r2SCAN+rVV10 predicts that Ru<sub>3</sub>Se<sub>5</sub>F<sub>2</sub> [Pca2<sub>1</sub>] has a mean atomic volume of 16.7 Å³/atom.
r2SCAN meta-GGA predicts that AcCrGe<sub>3</sub> [P6<sub>3</sub>/mmc] has a formation energy from the elements of -0.43 eV/atom.
r2SCAN meta-GGA gives TaMoCrC [P4/nmm] a mean atomic volume of 13.1 Å³/atom.
the learned potential PET-OMATPES, at its own relaxed structure and not DFT's predicts that V<sub>8</sub>Fe<sub>3</sub>Ir<sub>4</sub> [P4<sub>2</sub>/mnm] has a MLIP-relaxed volume of 13.49 Å³/atom, a formation energy ΔE<sub>f</sub> with structures relaxed and evaluated by a machine-learned interatomic potential of -0.341 eV/atom and a machine-learned force field energy above the hull of competing phases at MLFF-optimised geometries of 114 meV atom⁻¹.
r2SCAN meta-GGA gives CoTe [P6<sub>3</sub>/mmc] a maximum atomic magnetic moment μ<sub>max</sub> of 1.53 Bohr magnetons, a J<sub>s</sub> of 0.00 T, an absolute spin polarisation at the Fermi level of 0.00 % and a lowest energy among non-FM spin configurations, referenced to FM of -10 meV per magnetic atom.
PBEsol+DMFT at 600 K, paramagnetic predicts that ScVN<sub>2</sub> [P6<sub>3</sub>/mmc] has a largest equal-time local moment along one axis in DMFT of 1.69 Bohr magnetons, a largest PM-state long-lived site magnetic moment along one axis calculated with DMFT of 0.00 Bohr magnetons and an energy gap from paramagnetic DMFT of 0.0 eV.
r2SCAN+D4 predicts that V2OS2 [I4/mmm] has a net magnetization of 0.00 μ_B/atom.
r2SCAN+rVV10 predicts that InSnBSe<sub>5</sub> [P-1] has a formation energy from the elements of -0.30 eV/atom.
r2SCAN+rVV10 gives BaMn2Te2S [Pmmn] a bulk elastic modulus of 32 GPa.
r2SCAN meta-GGA gives Ti<sub>3</sub>NiN [Cmcm] a mean atomic volume of 12.7 Å³/atom.
HSE06+D3 predicts that InTaS<sub>4</sub> [P2<sub>1</sub>/c] has a mean atomic volume of 20.3 Å³/atom.
r2SCAN+U gives RhVOF<sub>4</sub> [P-1] a ρ<sub>calc</sub> of 4.78 g/cm3 and an E<sub>hull</sub> (compound itself excluded from the hull) of 25 meV atom⁻¹.
DFT (PBEsol) gives Y<sub>2</sub>MgCo<sub>5</sub>Ni<sub>4</sub> [R3m] a ρ<sub>calc</sub> of 7.55 g/cm3, an E<sub>hull</sub> (compound itself excluded from the hull) of 32 meV atom⁻¹ and a density of states at the Fermi level of 1.01 per eV per atom.
r2SCAN meta-GGA gives Co<sub>3</sub>Ga (111) [P4/mmm] a surface formation energy of 2.02 J/m^2.
r2SCAN meta-GGA predicts that Mn<sub>2</sub>SnGe [P-6m2] has a maximum atomic magnetic moment μ<sub>max</sub> of 3.45 Bohr magnetons, a J<sub>s</sub> of 1.01 T, an absolute spin polarisation at the Fermi level of 6 % and a lowest energy among non-FM spin configurations, referenced to FM of 103 meV per magnetic atom.
r2SCAN+rVV10 predicts that CuGaGeP<sub>3</sub> [C222<sub>1</sub>] has a net magnetization of 0.00 μ_B/atom.
r2SCAN meta-GGA predicts that CoTi<sub>2</sub>N<sub>2</sub> [P4/nmm] has a maximum atomic magnetic moment μ<sub>max</sub> of 1.82 Bohr magnetons, a J<sub>s</sub> of 0.00 T, an absolute spin polarisation at the Fermi level of 0.00 % and a lowest energy among non-FM spin configurations, referenced to FM of -18 meV per magnetic atom.
r2SCAN meta-GGA gives GaMo<sub>2</sub>O<sub>6</sub> [P4<sub>2</sub>/mnm] an elastic shear modulus of 124 GPa and an elastic modulus (E) of 320 GPa.
r2SCAN meta-GGA gives CuScS<sub>2</sub> (01-11) [P3m1] (remark: may be polar) a surface formation energy of 0.55 J/m^2.
r2SCAN meta-GGA predicts that Ta<sub>2</sub>WNi<sub>9</sub> (118) [I4/mmm] (no spin) has a surface formation energy of 2.75 J/m^2.
r2SCAN meta-GGA predicts that Mg<sub>6</sub>As [Pm] has a ρ<sub>calc</sub> of 2.33 g/cm3, an E<sub>hull</sub> (compound itself excluded from the hull) of 51 meV atom⁻¹, a cohesive energy of the solid of 2.11 eV/atom and a density of states at the Fermi level of 0.28 per eV per atom.
r2SCAN meta-GGA gives Mn<sub>3</sub>FeB<sub>16</sub> [P2/m] an elastic shear modulus of 252 GPa and an elastic modulus (E) of 582 GPa.
r2SCAN meta-GGA predicts that BeZrSiO<sub>5</sub> [P2<sub>1</sub>/c] has a mean atomic volume of 10.1 Å³/atom.
r2SCAN meta-GGA predicts that MnFeAl<sub>3</sub>Si [P4<sub>2</sub>/mnm] (no spin) has a bulk elastic modulus of 175 GPa.